Computed values

Calculations on the Si knock-on in Si (Fd-3m) (PKA coordinated by 4 Si, 144-atom supercell, 0 K, recoil direction [-0.33 -0.95 -1], 49° from the direction to a bonded neighbor, impact parameter 0.9 Å with the Si atom 3.7 Å ahead, single trajectory, PKA energy 11.9 eV) with HSE06 on r2SCAN geometries (remark: not checked against measurements) yield a maximum potential energy along the trajectory relative to the perfect crystal of 11.35 eV.